Formula	Case	Theory	Ag 3d5/2 core-electron binding energy (CEBE) from E_F on a scale anchored to one measured line [eV]	Ag 3d5/2 binding energy shift relative to the substrate peak [eV]
bare Ag(111) surface	surface Ag atom (bonded to 12 Ag; 2.3 Å below the surface's top heavy atom; one of 16 alike)	RPBE ΔSCF on r2SCAN+rVV10 geometries	368.37	0.06